DFT results

We ran RPBE on a B<sub>i</sub> center in Fe (Im-3m) (FM, p(B<sub>2</sub>H<sub>6</sub>) = p(H<sub>2</sub>) = 1 bar, compound formation neglected) (remark: this method missed its lab check on heats of solution; beyond the dilute limit, so only a formal value) and found that its log10 of the solubility in B atoms per host atom (400 °C) is 0.4 and its log10 of the solubility in B atoms per host atom (800 °C) is 2.4. When B bound to a monovacancy in Hf (P6<sub>3</sub>/mmc) (vacancies in thermal equilibrium, B<sub>2</sub>H<sub>6</sub> and H<sub>2</sub> partial pressures of 1 bar each, neglecting compound formation) is calculated with r2SCAN+rVV10 on rescaled r2SCAN geometries (remark: not checked against measurements; a site further from the vacancy may bind it more), the log10 of the solubility in B atoms per host atom (100 °C) is -19.9, the log10 of the solubility in B atoms per host atom (400 °C) is -8.4 and the log10 of the solubility in B atoms per host atom (800 °C) is -2.9.